DFT (r2SCAN) predicts that PdCaO$_{3}$ in R-3, #148 has a mean Bader charge on calcium atoms of 1.58 e, a mean Bader charge on palladium atoms of 1.49 e and a mean Bader charge on oxygen atoms of -1.02 e.
DFT (r2SCAN) predicts that MoCrPd6 in P4/mmm has a mean Bader charge on molybdenum atoms of 1.08 e, a mean Bader charge on chromium atoms of 0.95 e and a mean Bader charge on palladium atoms of -0.34 e.
DFT (r2SCAN) gives In$_{3}$Hf$_{4}$ in P6/mmm, #191 a mean Bader charge on hafnium atoms of 0.64 e and a mean Bader charge on indium atoms of -0.85 e.
DFT (r2SCAN) predicts that Zn$_{4}$Au$_{8}$Y in I4/mmm, #139 has a mean Bader charge on yttrium atoms of 1.92 e, a mean Bader charge on gold atoms of -0.51 e and a mean Bader charge on zinc atoms of 0.54 e.
DFT (r2SCAN) predicts that PdRh$_{3}$Ca$_{2}$As$_{4}$ in P-4m2, #115 has a mean Bader charge on calcium atoms of 1.44 e, a mean Bader charge on rhodium atoms of -0.49 e, a mean Bader charge on palladium atoms of -0.33 e and a mean Bader charge on arsenic atoms of -0.27 e.
DFT (r2SCAN) gives PdPbF$_{4}$ in I4/mcm, #140 a mean Bader charge on lead atoms of 1.67 e, a mean Bader charge on palladium atoms of 1.15 e and a mean Bader charge on fluorine atoms of -0.70 e.
DFT (r2SCAN) gives Hf$_{4}$N$_{3}$ in C2/m, #12 a mean Bader charge on hafnium atoms of 1.45 e and a mean Bader charge on nitrogen atoms of -1.93 e.
r²SCAN+U predicts that PtCuAgF$_{6}$ in P4$_{2}$nm, #102 has a mean Bader charge on silver atoms of 0.87 e, a mean Bader charge on copper atoms of 0.98 e, a mean Bader charge on platinum atoms of 1.92 e and a mean Bader charge on fluorine atoms of -0.63 e.
DFT (r2SCAN) predicts that AlAu$_{4}$Ge in C2/c, #15 has a mean Bader charge on gold atoms of -0.60 e, a mean Bader charge on aluminum atoms of 1.91 e and a mean Bader charge on germanium atoms of 0.51 e.
DFT (r2SCAN) gives InPd$_{7}$P$_{2}$ in I4/mmm, #139 a mean Bader charge on palladium atoms of -0.12 e, a mean Bader charge on indium atoms of 0.82 e and a mean Bader charge on phosphorus atoms of 0.02 e.
DFT (r2SCAN) predicts that Zn$_{4}$Rh in I4/m, #87 has a mean Bader charge on rhodium atoms of -0.78 e and a mean Bader charge on zinc atoms of 0.19 e.
DFT (r2SCAN) gives Cu$_{2}$Zr in P6/mmm, #191 a mean Bader charge on zirconium atoms of 1.35 e and a mean Bader charge on copper atoms of -0.68 e.